DFT results

| Compound | Functional | Mean atomic volume [A^3/atom] |
|---|---|---|
| rhodium(III) oxide(II) | r2SCAN meta-GGA | 10.1 |